Formula; Symmetry; Method; Result
MgSi; P21/m, no. 11; r²SCAN-L; "near-Fermi-level density of states (DOS, window half-width ≈ 0.2 eV) 0.201 states/eV per atom; average v_F 6.750 10⁵ m/s"
Sc2PN; R-3m, no. 166; optB88-vdW; "near-Fermi-level density of states (DOS, window half-width ≈ 0.2 eV) 0.176 states/eV per atom; average v_F 5.877 10⁵ m/s"
HfCu4Al; F-43m; revTPSS; near-Fermi-level density of states (DOS, window half-width ≈ 0.2 eV) 0.468 states/eV per atom
YPrO2; R-3m, no. 166; DFT-PBEsol; "near-Fermi-level density of states (DOS, window half-width ≈ 0.2 eV) 1.666 states/eV per atom; average v_F 0.696 10⁵ m/s; spin polarisation near the Fermi level 89.19 %; largest on-site spin moment 1.845 μ_B"